Computed values

Formula  Space group  Method  Remark  Enthalpy of mixing ΔH<sub>mix</sub> from the Cmmm end members Li<sub>2</sub>MgBr<sub>4</sub> and Li<sub>2</sub>MgCl<sub>4</sub> [meV per atom]
Li<sub>2</sub>MgBrCl<sub>3</sub>  #38  BLYP  doubtful: it includes the strain energy of another functional's geometry  6.607